Q: What does PET-OMat-S (machine-learned potential) give for a neutral boron vacancy (site 1 of 4) in B<sub>2</sub>NP in #160 (32-atom cell, chemical potentials of the pure elements)?
A: The energy of formation is 3.0 eV.

Q: What does HSE06 give for the Ni<sub>3</sub>V<sub>2</sub>(001) surface in #63 (6.1 Å thick layer) (remark: doubtful)?
A: The WF is 4.2 eV.

Q: What does EV93 give for antimony substituting for selenium in a sheet of VZr<sub>2</sub>Se<sub>6</sub> (1 in every 24 substituted)?
A: The near-Fermi-level density of states (DOS, window half-width ≈ 0.4 eV) is 0.417 states/eV per atom, the spin polarization near the Fermi level is 77.10 %, the net μ<sub>spin</sub> per cell is 7 μ_B and the maximum site-projected spin moment is 1.618 μ_B.

Task: estimate the PET-OMat-S (machine-learned potential) result for a neutral native germanium interstitial in InSc<sub>4</sub>GeC<sub>2</sub> in #187 (32-atom cell, chemical potentials of the pure elements).
Answer: energy of formation 1.4 eV

Q: What does LDA (VWN) give for the Bi<sub>3</sub>La(100) surface in #139 (7.1 Å thick layer) (remark: doubtful: it includes the strain energy of another functional's geometry)?
A: The surface energy per unit area is 0.8 J/m².

Q: What does PBEsol give for AgMgAuPt in #10?
A: The computed energy gap is 0.0 eV.

Task: estimate the PBEsol+D3 result for neutral selenium on the phosphorus site in AlPSe<sub>3</sub> in #12 (supercell size: 30 atoms) (remark: doubtful).
Answer: net μ<sub>spin</sub> per cell 0.000 μ_B and maximum site-projected spin moment 0.000 μ_B

Q: What does HSE06 give for boron substituting for carbon in strontium carbonate in #44 (1 in every 8 substituted)?
A: The substitution energy E<sub>sub</sub> is -0.1 eV.

Task: estimate the sX-LDA result for the CuMgP(10-10) surface in #186 (10.2 Å thick layer).
Answer: electron affinity (EA) 4.2 eV

Q: What does rev-vdW-DF2 give for arsenic substituting for phosphorus in Sc<sub>8</sub>P<sub>3</sub>S<sub>4</sub>O in #166 (1 in every 6 substituted)?
A: The near-Fermi-level density of states (DOS, window half-width ≈ 0.4 eV) is 0.414 states/eV per atom.

Q: What does HSE06 give for Ga<sub>2</sub>In<sub>3</sub>PAs<sub>4</sub> in #8?
A: The smallest interatomic separation is 2.378 Å.

Q: What does LDA give for a slab model of the (110) surface of Mg<sub>3</sub>Sr<sub>4</sub> (about 9 Å thick, with aluminum in place of the outermost magnesium)?
A: The WF is 1.7 eV.